Computed values

According to DFT-r2SCAN, Sc3AsTe (Pnma) has a density of 5.06 g/cm³, an energy above competing phases of 16 meV/atom, a cohesive energy of 4.67 eV/atom and a states at Fermi level of 0.75 per eV per atom.
According to r2SCAN+rVV10, the (010) surface of AgGaS2 (Pna21) has a semilocal ionisation energy of 6.13 eV and a semilocal electron affinity of 4.36 eV.
According to DFT-r2SCAN, Al6MgSiP8 (Pm) has a bulk modulus of 87 GPa.
According to DFT-r2SCAN, AlMoTi2 (Pmma) has a calculated band gap of 0.0 eV.